First-principles data

Within DFT-PBEsol, LaOS (No. 64) is found to have a PBEsol average phonon linewidth normalized by frequency at 300 K of 2.2 %, a lattice thermal conductivity along the least conductive direction at 300 K (BTE, PBEsol) of 3.08 W/m·K, a max/min anisotropy ratio of κ_lat at 300 K from Boltzmann transport calculations using the PBEsol functional of 2.06, a maximum directional κ_lat at T = 300 K from the phonon BTE with PBEsol force constants of 6.34 W/m·K, a Λ_50 (PBEsol phonon BTE, 300 K) of 28.3 nm and a directionally averaged isotopically pure lattice thermal conductivity κ_lat at 300 K from the Boltzmann transport equation with the PBEsol functional of 5.14 W/m·K.